At the PBEsol ΔSCF on r2SCAN geometries level, vanadium incorporated on the tin sublattice in cassiterite (tin dioxide) (charge +1, atom: Sn with 6 O at 2.03 to 2.15 Å, 3.2 Å from the defect) (remark: such values missed their lab check, which had only other elements) shows a Sn 3d core-level binding energy shift from the defect-free crystal of 0.49 eV.
At the r2SCAN ΔSCF level, a tin–nitrogen defect pair (Sn_Hf–N_i) in monoclinic hafnium oxide (charge -3, on the O site with 3 Hf at 2.04 to 2.14 Å, atom: Sn with 6 O at 2.04 to 2.32 Å and 1 N at 2.14 Å, part of the defect) (remark: such values missed their lab check, which had only other elements) shows a ΔEB(Sn 3d) relative to Sn_Hf (q = 0) of -0.87 eV, an initial-state contribution to the Sn 3d core-level shift relative to substitutional Sn on the Hf site in charge state 0 of -0.71 eV and a Sn 3d XPS shift due to final-state effects (referenced to tin substituting for hafnium in the 0 charge state) of -0.16 eV.